{"compound": "MoCuAl", "space_group": "Fmmm", "method": "SevenNet-0 (machine-learned potential)", "remark": "doubtful: it relaxed to a cell whose proportions differ from the given one's by over 8%; without LO-TO splitting", "ω_max(Γ) [1/cm]": 345}
{"compound": "D022 zirconium trialuminide", "method": "r²SCAN", "lowest optical-branch frequency at the BZ center (negative for an imaginary mode) [1/cm]": 127.8}
{"compound": "LaNi2", "space_group": "Fd-3m", "system": "on the lattice of LaRh2", "method": "r2SCAN+rVV10", "DOS within ~0.2 eV of E_F [states/eV per atom]": 0.567, "max. atomic spin moment m_s [μ_B]": 0.000}
{"compound": "InAl2As3", "space_group": "Imm2", "system": "-3.6% biaxial strain in the (001) plane, other dimensions held", "method": "r²SCAN", "strain energy [meV atom⁻¹]": 34.10, "average in-plane normal stress (+ tensile, − compressive) [GPa]": -6.652}
{"compound": "AuAsTe4", "space_group": "C2/m", "method": "PBEsol", "volume per atom [Å3/atom]": 26.1}
{"compound": "Ag3Cu", "space_group": "I4/mmm", "method": "EAM (force field)", "volume per atom [Å3/atom]": 16.0}
{"compound": "Ti2MoAl", "space_group": "P4/mmm", "method": "PBEsol", "volume per atom [Å3/atom]": 15.7}
{"compound": "Ti5Cr", "space_group": "Cmmm", "method": "vdW-DF3-opt1", "volume per atom [Å3/atom]": 15.6}
{"compound": "MgHgZn2S4", "space_group": "R3m", "system": "-1.2% biaxial strain in the (0001) plane", "method": "PET-MAD-S 1.6+D3(BJ) (machine-learned potential)", "remark": "without LO-TO splitting", "ω_max(Γ) [1/cm]": 397}
{"compound": "ordered Zr2Sn0.75Ge0.25", "space_group": "I4mm", "method": "HSE06", "E_form [eV per atom]": -0.57}
{"compound": "HgZn5S3Se3", "space_group": "P3m1", "method": "DD-RSH-CAM", "computed minimum direct band gap [eV]": 2.295}
{"compound": "SrSnF6", "space_group": "P312", "system": "+1.8% shear strain between [11-20] and [1-100]", "method": "r2SCANh", "computed minimum direct band gap [eV]": 7.709}